Within PET-OMat-S (machine-learned potential), RbCrVCl6 in P-31c is found to have a transverse wave speed cT in a polycrystalline solid of 1.866 km/s and a Debye temperature (elastic) of 202.6 K.
Within DFT (PBEsol), CoMoIrRh in Pmmm is found to have a transverse wave speed cT in a polycrystalline solid of 3.510 km/s and a Debye temperature (elastic) of 492.4 K.